Simulation summary

ordered Mg0.5Cd0.5Se (space group R3m, No. 160) by PBE -> crystallographic density Dx 4.319 g/cm³, mean NN distance 2.618 Å, cell parameter a 4.316 Å, c-axis lattice parameter 21.07 Å, Se-site bond length averaged over the 4 nearest neighbours 2.641 Å
Au4N3Br3 (space group C2, No. 5) by PBE -> crystallographic density Dx 8.279 g/cm³, mean NN distance 2.179 Å, cell parameter a 11.67 Å, b lattice parameter 5.535 Å, c-axis lattice parameter 8.233 Å, β (conventional cell) 126.2 deg
ordered Sr0.5Ca0.5F2 (space group P4/mmm, No. 123) by PBEsol -> crystallographic density Dx 3.850 g/cm³, mean NN distance 2.400 Å
SnMgO2 (space group P4/nmm) by rev-vdW-DF2 -> crystallographic density Dx 4.889 g/cm³, mean NN distance 2.065 Å, cell parameter a 3.889 Å, c-axis lattice parameter 7.859 Å, Mg-site bond length averaged over the 4 nearest neighbours 2.001 Å